1. Ga$_{4}$Pt [#123]: r2SCAN magnetic moment per atom 0.00 μB per atom
2. FeO$_{3}$Pb [#107]: r2SCAN magnetic moment per atom 0.00 μB per atom
3. LiYTe2 [R-3m]: r2SCAN+rVV10 magnetic moment per atom 0.00 μB per atom
4. AgGeITe [#31]: r2SCAN+D4 magnetic moment per atom 0.00 μB per atom
5. IPZr [#12]: rev-vdW-DF2 magnetic moment per atom 0.00 μB per atom
6. CuAs2 [Pa-3]: r2SCAN magnetic moment per atom 0.00 μB per atom
7. Ag$_{2}$CuPSe$_{4}$ [#31]: r2SCAN magnetic moment per atom 0.00 μB per atom
8. LuBi2O4Cl [P4/mmm]: r2SCAN+D4 magnetic moment per atom 0.00 μB per atom
9. NiPdSr$_{4}$ [#26]: PBEsol magnetic moment per atom 0.00 μB per atom
10. AgSnF3 [R3c]: r2SCAN+rVV10 magnetic moment per atom 0.00 μB per atom
11. AsLiTc [#129]: r2SCAN (remark: the magnetic order is undecided) magnetic moment per atom 0.24 μB per atom
12. K2Au [I4/mmm]: r2SCAN+rVV10 magnetic moment per atom 0.00 μB per atom